DFT results

Calculations on DyRuAsO [P4/nmm] with r2SCAN yield an electrons per atom (filled shells, Dy 5d) of 1.4, a band centre from the Fermi level (filled shells, Dy 5d) of -4.70 eV, an electrons per atom (filled shells, Ru 4d) of 7.5, a band centre from the Fermi level (filled shells, Ru 4d) of -2.46 eV, an electrons per atom (filled shells, As 4s) of 1.6 and a band centre from the Fermi level (filled shells, As 4s) of -11.77 eV.
With r2SCAN, we obtain for Nb6PtGe [Pm-3] an electrons per atom (filled shells, Nb 4d) of 4.3, a band centre from the Fermi level (filled shells, Nb 4d) of -2.22 eV, an electrons per atom (filled shells, Pt 5d) of 8.7, a band centre from the Fermi level (filled shells, Pt 5d) of -4.42 eV, an electrons per atom (filled shells, Ge 4s) of 1.3 and a band centre from the Fermi level (filled shells, Ge 4s) of -9.58 eV.